Calculated properties

| compound | symmetry | system | functional | result | lab value |
|---|---|---|---|---|---|
| HfMo2In2C2 | P63/mmc | - | r2SCAN | formation enthalpy -0.4 eV atom⁻¹ | - |
| platinum aluminum silicide PtAlSi | No. 216 | - | r2SCAN | formation enthalpy -0.8 eV atom⁻¹ | - |
| FeNi5Rh2 | I4/mmm | - | r2SCAN | formation enthalpy 0.0 eV atom⁻¹ | - |
| Ag<sub>2</sub>(AsF<sub>6</sub>)F | No. 227 | - | r2SCAN+rVV10 | elastic shear modulus 5 GPa; Young's modulus E 15 GPa | - |
| La<sub>27</sub>As<sub>26</sub>I | No. 221 | - | r2SCAN+rVV10 | formation enthalpy -1.5 eV atom⁻¹ | - |
| Cu6NbO8 | I422 | (112) surface | r2SCAN | surface energy σ 0.5 J m⁻² | - |
| AlWO<sub>4</sub>F | No. 15 | - | r2SCAN+rVV10 | self-trapping energy of the hole polaron 0.48 eV; self-trapped hole (STH) level above E<sub>v</sub> 1.58 eV | - |
| Li<sub>6</sub>Nb<sub>5</sub>WOF<sub>35</sub> | No. 1 | - | r2SCAN+rVV10 | magnetic moment per atom 0.0 μB per atom | - |
| bismuth oxide Bi<sub>2</sub>O<sub>3</sub> | No. 205 | - | HSE06 | calculated energy band gap 3.6 eV | Bi2O3 (α, monoclinic, P21/c): band gap 2.85 eV |
| barium bismuth oxide BaBiO<sub>3</sub> | No. 2 | - | r2SCAN | magnetic moment per atom 0.0 μB per atom | - |
| titanium osmium oxide Ti<sub>5</sub>Os<sub>2</sub>O<sub>2</sub> | No. 123 | - | r2SCAN | D<sub>calc</sub> 9.46 g/cm3; E<sub>hull</sub> (compound itself excluded from the hull) 72 meV per atom; E<sub>coh</sub> per atom 6.61 eV atom⁻¹; N(E<sub>F</sub>) 0.38 per eV per atom | - |
| indium gallium telluride InGa<sub>3</sub>Te<sub>4</sub> | No. 156 | - | HSE06 | calculated minimum vertical gap between the valence and conduction bands 1.23 eV; bandgap calculated with spin–orbit coupling (SOC) 0.76 eV | - |